When the reaction [C4H12NSi]* + Ru(tmm)(CO)3 → [C4H12NSi]Ru(tmm)(CO)2* + CO (Ru(tmm)(CO)3 = tricarbonyl(trimethylenemethane)ruthenium) at a full inhibitor layer of bis(dimethylamino)dimethylsilane (bound by SiMe2(NMe2)2 + H* → SiC4H12N* + C2H7N; 2.0 per nm²) on amorphous MoO3 slab with a surface OH density of 4.1 per nm², modeling the native oxide on molybdenum (supercell area 1.46 nm², p_gas = 10 Pa) is calculated with transition-state theory on HSE06-D3(BJ)//r2SCAN+rVV10 (remark: not checked against measurements; an unconfirmed saddle; one patch of a glass that a learned potential made; with estimated vibrations), the E_a(from adsorbed state, 250 °C) in the Arrhenius rate law is 1.78 eV, the log10[k(250 °C)/s⁻¹] for the adsorbed precursor state reacting is -4.0, the common logarithm of the rate coefficient for the reverse process (per second) at 250 °C is 3.3 and the log10 of the reactive uptake coefficient at 250 °C is -17.4.
When the reaction [CH3S]* + Mo(CO)6 → [CH3S]Mo(CO)5* + CO at a full inhibitor layer of methanethiol (bound by MeSH → CH3S* + ½ H2; 6.2 per nm²) on clean (100)-oriented TiN surface (supercell area 1.78 nm², p_gas = 10 Pa) is calculated with transition-state theory on r2SCAN+rVV10 (remark: not checked against measurements; from a constrained structure, not a true saddle; with estimated vibrations), the E_a(from adsorbed state, 250 °C) in the Arrhenius rate law is 1.62 eV, the base-10 logarithm of the Arrhenius A factor for reaction from the adsorbed precursor state in s⁻¹ at 250 °C is 10.6, the log10[k(250 °C)/s⁻¹] for the adsorbed precursor state reacting is -5.0, the common logarithm of the rate coefficient for the reverse process (per second) at 250 °C is 5.1 and the log10 of the reactive uptake coefficient at 250 °C is -18.4.
We ran transition-state theory on ωB97M-V//r2SCAN+rVV10 on the reaction O-H* + RuCp2 → O-Ru(C5H5)* + CpH (RuCp2 = bis(cyclopentadienyl)ruthenium) on (101)-oriented α-cristobalite SiO2 with single ≡Si–OH groups at a surface concentration of 4.9 nm⁻² (supercell area 1.63 nm², p_gas = 10 Pa) (remark: r2SCAN+rVV10 missed its lab check on sticking probabilities) and found that its E_a(from adsorbed state, 250 °C) in the Arrhenius rate law is 2.05 eV, its log10[k(250 °C)/s⁻¹] for the adsorbed precursor state reacting is -7.3, its common logarithm of the rate coefficient for the reverse process (per second) at 250 °C is 7.8 and its log10 of the forward rate per site in s⁻¹ at 250 °C, ignoring the reverse reaction is -12.5.
When the reaction LaCp3 → C15H14La* + H* (by C-H scission; LaCp3 = tris(cyclopentadienyl)lanthanum) at a full inhibitor layer of butanethiol (bound by BuSH → C4H9S* + ½ H2; 6.1 per nm²), less one molecule per cell, on clean W(110) (supercell area 1.48 nm², p_gas = 10 Pa) is calculated with transition-state theory on r2SCAN+rVV10 (remark: not checked against measurements; from a constrained structure, not a true saddle; the inhibitors move aside, over an unknown barrier; the reference layer relaxed to a lower form; the top may be a constrained point on the way into the layer; with estimated vibrations), the E_a(from adsorbed state, 250 °C) in the Arrhenius rate law is 3.75 eV, the base-10 logarithm of the Arrhenius A factor for reaction from the adsorbed precursor state in s⁻¹ at 250 °C is 11.0, the log10[k(250 °C)/s⁻¹] for the adsorbed precursor state reacting is -25.1 and the log10 of the reactive uptake coefficient at 250 °C is -36.1.
We ran transition-state theory on rev-vdW-DF2//r2SCAN+rVV10 on the reaction Ru(acac)2(CO)2 → Ru(acac)2(CO)* + CO* (Ru(acac)2(CO)2 = bis(acetylacetonato)dicarbonylruthenium) at a full inhibitor layer of bis(dimethylamino)dimethylsilane (bound by SiMe2(NMe2)2 → SiC6H17N2* + ½ H2; 1.9 per nm²) on clean Ru(0001) (supercell area 1.57 nm², p_gas = 10 Pa) (remark: not checked against measurements; from a constrained structure, not a true saddle; the inhibitors move aside, over an unknown barrier; the top may be a constrained point on the way into the layer; the top may be too high; with estimated vibrations) and found that its E_a(from adsorbed state, 250 °C) in the Arrhenius rate law is 1.87 eV, its log10[k(250 °C)/s⁻¹] for the adsorbed precursor state reacting is -6.3, its common logarithm of the rate coefficient for the reverse process (per second) at 250 °C is -2.2 and its log10 of the reactive uptake coefficient at 250 °C is -20.1.
We ran transition-state theory on optB88-vdW//r2SCAN+rVV10 on the reaction Ru(PhEt)(Et-chd) → Ru(Et-chd)* + PhEt* (Ru(PhEt)(Et-chd) = (1-ethyl-1,4-cyclohexadiene)(ethylbenzene)ruthenium) at a full inhibitor layer of acetylacetone (enol) (bound by Hacac → C5H7O2* + ½ H2; 2.7 per nm²), less one molecule per cell, on clean Cu(111) (supercell area 1.48 nm², p_gas = 10 Pa) (remark: not checked against measurements; from a constrained structure, not a true saddle; the inhibitors move aside, over an unknown barrier; with estimated vibrations) and found that its E_a(from adsorbed state, 250 °C) in the Arrhenius rate law is 0.32 eV, its log10[k(250 °C)/s⁻¹] for the adsorbed precursor state reacting is 11.0, its common logarithm of the rate coefficient for the reverse process (per second) at 250 °C is 9.7 and its log10 of the forward rate per site in s⁻¹ at 250 °C, ignoring the reverse reaction is 4.1.
We ran transition-state theory on r2SCAN+rVV10 on the reaction Ru(cymene)(chd·H)* + H2 → RuH(cymene)(chd·H)* + H* (with that H on an atom that held the fragment) on hydroxylated monoclinic ZrO2(-111), with 4.5 bridging OH per nm², carrying the product of O-H* + Ru(cymene)(chd) → O-Ru(cymene)(chd·H)* (supercell area 1.33 nm², p_gas = 10 Pa) (remark: not checked against measurements; a lower path may exist; with estimated vibrations) and found that its E_a(from adsorbed state, 250 °C) in the Arrhenius rate law is 0.72 eV, its base-10 logarithm of the Arrhenius A factor for reaction from the adsorbed precursor state in s⁻¹ at 250 °C is 12.6, its log10[k(250 °C)/s⁻¹] for the adsorbed precursor state reacting is 5.7, its common logarithm of the rate coefficient for the reverse process (per second) at 250 °C is 6.7 and its log10 of the forward rate per site in s⁻¹ at 250 °C, ignoring the reverse reaction is -3.0.
We ran transition-state theory on r2SCAN+rVV10 on the reaction Mo(PhEt)2 → Mo(PhEt)* + PhEt (Mo(PhEt)2 = bis(ethylbenzene)molybdenum) on Si(100)-2×1:Cl, with a single Cl on every dimer atom (supercell area 1.18 nm², p_gas = 10 Pa) (remark: this method missed its lab check on sticking probabilities; a lower path may exist; an electron probably moves on adsorption; from a constrained structure, not a true saddle; its electronic state is in doubt; with estimated vibrations) and found that its E_a(from adsorbed state, 250 °C) in the Arrhenius rate law is 2.29 eV, its base-10 logarithm of the Arrhenius A factor for reaction from the adsorbed precursor state in s⁻¹ at 250 °C is 11.1 and its log10[k(250 °C)/s⁻¹] for the adsorbed precursor state reacting is -11.0.
When the reaction MoO2Br* + H2 → MoHO2* + HBr on amorphous HfO2 (6.7 OH per nm²) that has undergone O-H* + MoO2Br2 → O-MoO2Br* + HBr (supercell area 1.19 nm², p_gas = 10 Pa) is calculated with transition-state theory on optB88-vdW//r2SCAN+rVV10 (remark: not checked against measurements; one patch of a glass that a learned potential made), the E_a(from adsorbed state, 250 °C) in the Arrhenius rate law is 1.14 eV, the log10[k(250 °C)/s⁻¹] for the adsorbed precursor state reacting is -0.8, the common logarithm of the rate coefficient for the reverse process (per second) at 250 °C is 11.6, the activation energy from the local Arrhenius slope for gaseous product desorption at 250 °C is 0.41 eV, the log10 k_des (k_des in s⁻¹) for the gaseous product at 250 °C is 11.3 and the log10 of the reactive uptake coefficient at 250 °C is -13.8.
When the reaction N-H* + Ru(EtCp)2 → N-Ru(EtCp)* + EtCpH (Ru(EtCp)2 = bis(ethylcyclopentadienyl)ruthenium) at a full inhibitor layer of pinacolborane (bound by HBpin + H* → BC6H12O2* + H2; 1.7 per nm²) on a-Si3N4 surface bearing 4.3 NH2 groups and 4.3 NH groups per nm² (supercell area 1.16 nm², p_gas = 10 Pa) is calculated with transition-state theory on optB88-vdW//r2SCAN+rVV10 (remark: not checked against measurements; its edge-sharing tetrahedra may be unusually reactive; one patch of a glass that a learned potential made; the slab has a lower form; with estimated vibrations), the E_a(from adsorbed state, 250 °C) in the Arrhenius rate law is 2.32 eV, the log10[k(250 °C)/s⁻¹] for the adsorbed precursor state reacting is -9.4, the common logarithm of the rate coefficient for the reverse process (per second) at 250 °C is 9.7, the activation energy from the local Arrhenius slope for gaseous product desorption at 250 °C is 1.09 eV, the log10 k_des (k_des in s⁻¹) for the gaseous product at 250 °C is 7.9 and the log10 of the reactive uptake coefficient at 250 °C is -21.1.
We ran transition-state theory on HSE06-D3(BJ)//r2SCAN+rVV10 on the reaction [C6H6N]* + WOCl4 → Cl* + [C6H6N]WOCl3 at a full inhibitor layer of aniline (bound by aniline + OH* → C6H6N* + H2O; 4.5 per nm²) on amorphous Al2O3 surface with an OH density of 7.2 nm⁻² (supercell area 1.11 nm², p_gas = 10 Pa) (remark: not checked against measurements; from a constrained structure, not a true saddle; its electronic state is in doubt; one patch of a glass that a learned potential made; the constraint may raise the top; the slab has a lower form; with estimated vibrations) and found that its E_a(from adsorbed state, 400 °C) in the Arrhenius rate law is 1.95 eV and its log10[k(400 °C)/s⁻¹] for the adsorbed precursor state reacting is -1.8.
When the reaction [C4H9S]* + Hf(NMe2)4 → NMe2* + [C4H9S]Hf(NMe2)3 (Hf(NMe2)4 = tetrakis(dimethylamido)hafnium) at a full inhibitor layer of butanethiol (bound by BuSH → C4H9S* + H*; 4.4 per nm²), less one molecule per cell, on bare NiSi(010), in the setting Pnma, whose b is the shortest axis (1.13 nm² cell, gas at 10 Pa) is calculated with transition-state theory on rev-vdW-DF2//r2SCAN+rVV10 (remark: not checked against measurements; crowded by its periodic images; from a constrained structure, not a true saddle; the reference layer relaxed to a lower form; the slab has a lower form; with estimated vibrations), the E_a(from adsorbed state, 250 °C) in the Arrhenius rate law is 2.29 eV and the log10[k(250 °C)/s⁻¹] for the adsorbed precursor state reacting is -13.8.